| formula | symmetry | case | method | remark | result |
|---|---|---|---|---|---|
| interstitial H in amorphous In-W oxide (In:W = 5:1) | - | 165-atom sample no. 5, Fermi level at the conduction band minimum, against ½H2 | HSE06 (relaxed in HSE06) | a learned potential made the glass; not checked against measurements | formation energy at the most stable site (charge +1) -0.70 eV; formation energy at the most stable site (charge -1, counting only the hydride at -1) 0.38 eV; formation energy at the most stable site (charge -1, as a hydroxyl beside two trapped electrons) -0.28 eV |
| a-GaZnO (Ga:Zn = 2:1) | - | O atom (bonded to 2 Ga and 1 Zn; 3.92 Å from the defect) at interstitial H (charge -1; as a hydroxyl; nearest metals Ga at 2.5 Å, Zn at 2.5 Å, Zn at 2.5 Å, Zn at 2.6 Å and Ga at 2.7 Å) | r2SCAN | not checked against measurements; a learned potential made the glass; metals trap two of the electrons; includes a lasting rearrangement of the glass; without the cell's charged background, about 0.2 eV higher per unit of positive charge; with the core hole its sign may differ | initial-state O 1s binding-energy shift (relative to its element's mean in the defect-free film) 0.26 eV; initial-state O 1s binding-energy shift (relative to the same atom without the defect) 0.05 eV |
| H interstitial near the interface between HfO₂ and Ga-terminated GaAs(001) | - | 0.1 Å into the amorphous HfO2 from interface 2, the lower cation-terminated (001) face of GaAs against HfO2, bonded to 1 O at charge +1, bonded to 1 Ga + 1 Hf at charge -1, Fermi level at the VBM of GaAs, against H2 molecules | r2SCAN | one site in one model; not checked against measurements | formation energy (charge +1) 0.05 eV; formation energy (charge -1) 1.50 eV |
| gas-phase ion-pair formation e⁻ + S(OEt)2 → S(OEt)⁻ + OEt⁺ (rearranged) + e⁻ | - | - | B2GP-PLYP-D3(BJ)//ωB97X-D3(BJ) | not checked against measurements | thermochemical threshold energy at 0 K 7.34 eV |
| H-terminated Si(100)-(2×1) (one H per dimer atom) | - | band of the Si-H stretch of SiH bonded to three Si (the 2nd highest in wavenumber of 3 such; 2 modes per cell) at the reacting site after the step Si-H* + Ir(acac)3 → Si-Ir(acac)2* + Hacac, 1.2 nm² per periodic cell | r²SCAN+rVV10 | the product may have lower forms | harmonic wavenumber (intensity-weighted mean) 2210 cm-1; anharmonic wavenumber (Morse estimate) 2134 cm-1; harmonic wavenumber with D in place of H 1589 cm-1 |
| H-terminated Ge(111) (one H per surface Ge atom) | - | etch step (*Ge)GeH(OH)2 + HF(g) → *GeH + GeHF(OH)2(g) (HF breaking the last Ge-Ge back bond), A_cell = 1.25 nm² | transition-state theory on HSE06-D3(BJ)//r²SCAN+rVV10 | r2SCAN+rVV10 missed its lab check on barriers | log10 of the rate of crossing the barrier in s⁻¹ (from the gas at 1 Torr, per free site, 25 °C) -22.1; log10 of the rate of crossing the barrier in s⁻¹ (from the gas at 1 Torr, per free site, 250 °C) -11.5; log10 of the rate of crossing the barrier in s⁻¹ (from the gas at 1 Torr, per free site, 600 °C) -5.8; log10 of the rate constant of crossing the barrier in s⁻¹ (from the adsorbed state, 25 °C) -19.3; log10 of the rate constant of crossing the barrier in s⁻¹ (from the adsorbed state, 250 °C) -5.5; log10 of the rate constant of crossing the barrier in s⁻¹ (from the adsorbed state, 600 °C) 1.9 |
| gaseous LaCp2H | - | name: bis(cyclopentadienyl)hydridolanthanum | binary-encounter-Bethe (BEB) theory on Hartree-Fock orbitals with an ωB97M-V threshold | not checked against measurements | total electron-impact ionization cross section at 70 eV 27.7 Å²; total electron-impact ionization cross section at 100 eV 26.7 Å²; total electron-impact ionization cross section at 200 eV 20.8 Å²; total electron-impact ionization cross section at 500 eV 12.1 Å²; total electron-impact ionization cross section at 1000 eV 7.27 Å² |
| Al₃GaP₄ | P4̄3m | sodium incorporated on the aluminum sublattice, ordered alloy | DD-RSH-CAM | - | distance from the Na atom to its nearest neighbour, P (charge -1) 2.58 Å; displacement of the Na atom from the lattice site (charge -1) 0.19 Å; distance from the Na atom to its nearest neighbour, P (charge -2) 2.57 Å; displacement of the Na atom from the lattice site (charge -2) 0.02 Å |
| surface reaction CH₂OH_ads → CH₂_ads + OH_ads over Ir(100) | - | - | harmonic transition-state theory on RPBE//rev-vdW-DF2 | - | log10 of the forward rate constant in s⁻¹ (200 °C) 5.4; log10 of the forward rate constant in s⁻¹ (300 °C) 6.7; log10 of the forward rate constant in s⁻¹ (400 °C) 7.7; log10 of the backward rate constant in s⁻¹ (300 °C, per site at unit coverages) 1.7 |
| amorphous In-Ga oxide (In:Ga = 3:1) | - | O atom (bonded to 2 In and 1 Ga; 2.99 Å from the defect) at interstitial H (charge -1; as H on metal; nearest metals In at 1.9 Å, In at 1.9 Å, In at 2.4 Å, In at 3.1 Å and In at 3.2 Å) | r2SCAN | not checked against measurements; a learned potential made the glass; usually not the lowest form at this charge; without the cell's charged background, about 0.2 eV higher per unit of positive charge; with the core hole its sign may differ | initial-state O 1s binding-energy shift (relative to its element's mean in the defect-free film) -0.44 eV; initial-state O 1s binding-energy shift (relative to the same atom without the defect) -0.09 eV |
| thermal ALD of W on W(110) using WF₆ and NH₃ | - | doses: 10 Pa for 2 s then 100 Pa for 10 s, with 5 s purges | a mean-field microkinetic model on optB88-vdW//rev-vdW-DF2 (worse than guessing on published processes) | this model missed its lab check; saturation is unsure, as dense layers rebuild the surface; no growth of W, with solid W2N favoured; that may be false, as this functional puts deposition too far uphill | net W growth per cycle (100 °C) 0.00 atoms/nm²; net W growth per cycle (200 °C) 0.00 atoms/nm² |
| CdMg₃Te₄ | P4̄3m | sodium incorporated on the magnesium sublattice, ordered alloy | r²SCAN+rVV10 with HSE06 band edges | a further charge may be stable; this method missed its lab check | highest stable charge 0.00 e; lowest stable charge -1 e |
| perovskite CaTiO3 with 4 La for Ca and 4 Sc for Ti in 8 formula units | - | one quasi-random cell, stress-free, space group P1 | PBEsol | not checked against measurements | lowest zone-center optical phonon (40-atom cell, no LO-TO splitting) 72 cm-1; highest zone-center optical phonon (40-atom cell, no LO-TO splitting) 747 cm-1 |
| single Re atom on freestanding 1T-TiS₂ monolayer with one S vacancy in the top S layer | - | - | RPBE on r²SCAN+rVV10 geometries | not checked against measurements | barrier to pass through the sheet from its deepest site 1.64 eV |
| SiH/Rh(100) | - | slab cell with a surface area of 1.16 nm² | rev-vdW-DF2 | a forced packing, past saturation | work function (14.6 per nm²) 4.18 eV |
| hydrogen-terminated diamond (111) surface with one H on each surface C | - | band of the antisymmetric N-C stretch of CH3 bonded to N (mixed with the rock of CH3 bonded to N; 3 modes per cell) at the reacting site after the step C-H* + Hf(NMe2)4 → C-Hf(NMe2)3* + HNMe2, 0.9 nm² per periodic cell | r²SCAN+rVV10 | the product may have lower forms | mean length of the stretching bonds 1.450 Å; Cartesian force constant between the bond's two atoms (along the bond) 20.0 eV/Å²; share of the named motion in the band 77 % |